Computed values

crystal & symmetry & case & functional & remark & result \\
\hline
C & Fd-3m & Pt on C's site, net spin 0 μB at charge +2 and 1 μB at charge +1 & HISS & such values missed their lab check & Eem for electron capture at q = +2 (vertical, if radiative) 4.34 eV; vertical photoionisation energy for electron release from charge state +1 4.94 eV; vertical emission energy for radiative hole capture at charge state +1 1.08 eV; vertical absorption energy for exciting a valence band electron to the defect at charge +2 1.68 eV \\
amorphous gallium-zinc oxide (5:1 Ga:Zn) & - & Ga atom (bonded to 4 O; 2.66 Å from the defect) (the higher in shift of 2 such) at an O vacancy with two H 2.7 and 4.2 Å away (charge +2; as one H on metal and a hydroxyl; the missing O was bonded to 3 Ga; the metals nearest to the vacant site are Ga at 2.0 Å, Ga at 2.1 Å, Ga at 2.4 Å, Ga at 2.8 Å and Ga at 3.4 Å) & r2SCAN meta-GGA & not checked against measurements; a learned potential made the glass; without the cell's charged background, about 0.2 eV higher per unit of positive charge; with the core hole its sign may differ & Ga 1s BE shift (initial state only) vs. mean Ga BE of the defect-free film 0.24 eV; initial-state chemical shift of the Ga 1s XPS binding energy from the same atom's defect-free value 0.42 eV \\
aqueous cleavage of the Si-O bond of Si(CH3)2-O in the ring Si(CH3)2O(SiH2O)3 (a cluster model of a low-k organosilicate) by acid hydrolysis with H3O⁺ & - & 3 further explicit waters, etchant at 1 mol/L, an alternative to the lowest path found, direct path with no adduct & PBE0-D3(BJ)/SMD//B3LYP-D4 & this method missed its lab check; probably too high, as the hydronium must stay beside the bond & Gibbs free energy barrier at 25 °C (largest rise from the reactants or any preceding minimum) 105.4 kJ mol⁻¹ \\
β-Si3N4(0001) with a mixed termination of 6.0 NH and 6.0 F per nm² & - & etch step (*N)2(*NH)SiF + HCl(g) → (*N)(*NH)SiClF + *NH (HCl breaking the Si-N back bond (to *N)), 1.50 nm² cell & rev-vdW-DF2//r2SCAN+rVV10 & r2SCAN+rVV10 missed its lab check on barriers; a higher saddle may lie on the way; the saddle covers only a later part of the step & ΔE‡ relative to the adsorbed reactants 1.66 eV; energy of the transition state with respect to the infinitely separated reactants 1.43 eV; overall energy barrier (largest rise from any state to a later one) 1.66 eV \\
hydroxylated anatase TiO2(001), with 4.7 terminal OH per nm² & - & N atom (in C4H13N2Si; bonded to 2 C and Si; accepting an H bond from O) of the adsorbed product of the step O-H* + SiH(NMe2)3 → O-SiH(NMe2)2* + HNMe2, coverage 0.78 per nm² & HSE06 ΔSCF on r2SCAN+rVV10 geometries & not checked against measurements; the real surface's full reconstruction is left out; the product may have lower forms & N 1s core-level shift relative to N bonded to 2 C and Si in gas-phase SiH(NMe2)3 0.62 eV \\
wurtzite-structure Zn0.67Mg0.33O with 8.33% cation-site occupancy by indium and 4.17% charge-compensating metal-site vacancies & - & stress-free, one quasi-random Zn26Mg16In4O48 cell, uniform polarization reversal through the layered hexagonal structure & r2SCAN meta-GGA & not checked against measurements & polarization reversal barrier 9.9 meV per formula unit; energy of the polarization-reversed state with respect to the starting state, for a fixed dopant arrangement 0.9 meV per formula unit; spontaneous polarisation along c, taken as half the switched charge 62.4 μC cm⁻² \\
c-silicon & - & complex formed by gold on a lattice site and the vacancy, in its lowest form at each charge & HSE06 hybrid DFT & - & charge-state -1 relaxation volume, Fermi level pinned to the valence band edge -32.9 Å3; ΔV_rel (q = -1, EF = EC) -30.1 Å3; strain derivative of the defect formation energy, dE_f/dε, for biaxial tension in the (001) plane, q = -1, EF at the VBM 253 meV/%; dE_f/dε for uniaxial stress ∥ [110] (ε > 0 in tension, q = -1, EF = E_VBM, min. over orientations) 54 meV/%; maximum strain derivative of the defect formation energy over orientations, uniaxial tension along [110], charge state -1, Fermi level at the VBM 182 meV/% \\
a-Al2O3 on a-In3GaZn2O8 & - & O atom (bonded to 1 H at 0.98 Å, 1 Ga at 1.97 Å, 1 Zn at 2.02 Å and 1 In at 2.42 Å; bonded to the added H; 1.6 Å into the amorphous In3GaZn2O8 from the interface) at an In vacancy with added H (charge +1; spin moment 1 μB; 1.6 Å into the amorphous In3GaZn2O8 from the interface) in a stack & PBEsol ΔSCF on HSE06 geometries & atoms' shifts narrowly missed their lab check; one small model of the interface; the passivant doesn't stay bonded at the defect & ΔEB^initial(O 1s) vs. the same atom without the defect 1.56 eV; final-state component of the O 1s CLS vs. the same atom in the defect-free cell 0.52 eV \\
a-In–Ga–Zn–O with cation ratio In:Ga:Zn = 2:1:3 & - & O atom (bonded to 2 In and 1 Ga; 2.72 Å from the defect) at interstitial H (charge -1; as a hydroxyl; nearest metals In at 2.3 Å, In at 2.5 Å, Zn at 2.5 Å, Zn at 2.6 Å and Zn at 2.7 Å) & HSE06 on r2SCAN geometries & such values missed their lab check; a learned potential made the glass; metals trap two of the electrons, and in HSE06 such forms are almost never as stable as charge +1 & ¹⁷O quadrupolar coupling constant C_Q 4.56 MHz \\
Zn adatom at a close-packed Ta(110) step & - & - & r2SCAN+rVV10 & this method missed its lab check on metal adatoms; the slab's magnetism may be an artefact & adsorption energy of the adatom attached to the step from the lower terrace, free-atom reference (negative = bound) -2.422 eV \\
gaseous BCl2(iPr-amd) & - & name: dichloro(N,N'-diisopropylacetamidinato)borane & binary-encounter-Bethe (BEB) theory on Hartree-Fock orbitals with an ωB97M-V threshold & this method missed its lab check & maximum total electron-impact ionization cross section 31.3 Å² \\
interstitial O near the a-HfO2/a-In3GaZn2O8 interface & - & 4.3 Å into the amorphous In3GaZn2O8 from interface 2, bonded to 2 In + 2 Zn at charge +2, bonded to 3 In + 1 Zn at charge -2 & TASK & one site in one model; a metastable level in HSE06; the glass itself may hold the carrier; includes a wider rearrangement of the stack; not converged with the cell's size; the same calculation in HSE06 missed its lab check & (0/-1) charge transition level above the VBM of amorphous In3GaZn2O8 0.64 eV; (-1/-2) charge transition level above the VBM of amorphous In3GaZn2O8 0.11 eV \\